Computed values

## Li6LaAs3 (space group R3m)
r²SCAN results
theoretical density: 3.57 g/cc
energy relative to competing phases: 26 meV atom⁻¹
cohesive energy per atom: 3.21 eV/atom

## Ca3Ag4Si3 (space group Amm2)
r²SCAN results
theoretical density: 5.18 g/cc
energy relative to competing phases: 92 meV atom⁻¹
cohesive energy per atom: 3.49 eV/atom
D(E$_F$): 0.34 per eV per atom

## orthorhombic CoSnNbO$_6$ (space group P2$_1$2$_1$2)
r2SCAN+U+rVV10 results
theoretical density: 6.37 g/cc
energy relative to competing phases: 19 meV atom⁻¹

## rhombohedral Ti$_4$C (space group R$\bar{3}$m), non-spin-polarized
r²SCAN results
theoretical density: 4.52 g/cc
cohesive energy per atom: 5.69 eV/atom
D(E$_F$): 0.719 per eV per atom

## monoclinic TlRuO$_4$ (space group P2)
r²SCAN results
theoretical density: 7.99 g/cc
energy relative to competing phases: 26 meV atom⁻¹
cohesive energy per atom: 4.22 eV/atom
D(E$_F$): 0.04 per eV per atom

## monoclinic TbTm$_4$OsTe$_4$ (space group P2$_1$/m)
r2SCAN+rVV10 results
theoretical density: 9.10 g/cc
energy relative to competing phases: 9 meV atom⁻¹
D(E$_F$): 0.47 per eV per atom

## Cu2RuO5 (space group P2/m)
HSE results
theoretical density: 6.32 g/cc

## hexagonal ScHfFe$_6$ (space group P$\bar{6}$m2)
r²SCAN results
theoretical density: 8.25 g/cc
energy relative to competing phases: 46 meV atom⁻¹
cohesive energy per atom: 4.92 eV/atom
D(E$_F$): 0.49 per eV per atom